A surface Ru atom (bonded to 9 Ru, and to 2 C of the adsorbate; 0.2 Å above the adsorbate-free surface's top heavy atom) beside intact adsorbed CoCp(CO)2 on adsorbate-free Ru (0001) facet (surface coverage 0.99 nm⁻²) was studied in r2SCAN on r2SCAN+rVV10 geometries (remark: at best metastable, as a reacted form is lower), where its Bader atomic charge q(Ru) in the electronic ground state equals 0.17 e and its QTAIM charge of Ru in the presence of the core hole, including the hole's charge equals -0.13 e.
Within r2SCAN on r2SCAN+rVV10 geometries, a surface Ru atom (bonded to 6 Al and 4 Ru, and to S of the adsorbate; 0.2 Å above the adsorbate-free surface's top heavy atom) beside reacted SF6 (split into F3S (on Ru), 2 × F (on Al and Ru) and F (on Al)) on bare (110) face of RuAl (surface coverage 1.00 nm⁻²) (remark: other products may be lower) is found to have a Bader atomic charge q(Ru) in the electronic ground state of -1.58 e and a QTAIM charge of Ru in the presence of the core hole, including the hole's charge of -1.55 e.